Simulation summary

We ran r2SCAN+U on Bi4CoFe3O12 (P1, #1) and found that its atomic volume is 12.4 Å3/atom.